{"compound": "Ti", "space_group": "Fm-3m", "system": "(110) surface, 12.9 Å film", "observed": "Ti (phase not stated): mean surface energy = 1.7 J/m² (high temperature, printed temperature unit doubtful)", "method": "r²SCAN", "surface energy σ [J m⁻²]": 2.02}
{"compound": "ordered TiSi0.5Ge1.5", "space_group": "#5", "method": "r²SCAN", "DOS near EF (about ±0.2 eV) [states/eV per atom]": 0.339}
{"compound": "4H-copper", "space_group": "#194", "system": "(10-10) slab, 4.5 Å film", "observed": "Cu (Fm-3m): work function = 4.7 eV (approximate value, photoelectric)", "method": "GGA-PBE", "vacuum work function [eV]": 4.70}
{"compound": "indium gallium arsenide (InGa2As3)", "space_group": "#156", "system": "Sn_As (site 5 of 6), 1 in 18", "method": "GGA-PBEsol", "remark": "doubtful: it includes the strain energy of another functional's geometry", "substitution energy [eV]": 1.51}
{"compound": "SnTi2S3Se3", "system": "2D slab", "method": "GGA-PBE", "remark": "doubtful", "vacuum work function [eV]": 5.58}
{"compound": "tetragonal germanium monoarsenide", "system": "(1 0 0) slab, 5.6 Å film", "method": "GGA-PBE", "mean distance to the closest neighbouring atom [Å]": 2.497, "film thickness (nucleus to nucleus) [Å]": 3.510, "minimum atomic pair distance r_min [Å]": 2.474}
{"compound": "ordered W0.25Mo0.75", "space_group": "#71", "system": "(0 1 0) slab, 4.4 Å film", "method": "r²SCAN", "vacuum work function [eV]": 4.46}
{"compound": "ordered Si0.875Ge0.125", "space_group": "#215", "system": "V_Ge⁰, 32-atom cell, Si-rich", "method": "PET-MAD-S 1.6 (machine-learned potential)", "formation enthalpy [eV]": 4.14}
{"compound": "MgZn4S5", "space_group": "Imm2", "system": "(100) surface, 3.8 Å film", "method": "r²SCAN", "electron affinity (EA) [eV]": 2.97}
{"compound": "wurtzite AlAs", "space_group": "P63mc", "system": "(11-20) surface, 10.0 Å film", "observed": "bulk AlAs (zinc blende, F-43m): smallest direct gap = 3.03 eV (300 K)", "method": "GGA-PBE", "computed minimum direct band gap [eV]": 1.736}
{"compound": "L12 PtNi3", "space_group": "Pm-3m", "system": "(111) surface, 6.3 Å film", "method": "GGA-PBE", "surface energy σ [J m⁻²]": 1.79}
{"compound": "orthorhombic TiNiSi", "space_group": "Pnma", "system": "(100) surface, 9.2 Å film", "method": "PET-OMat-S (machine-learned potential)", "surface energy σ [J m⁻²]": 2.52}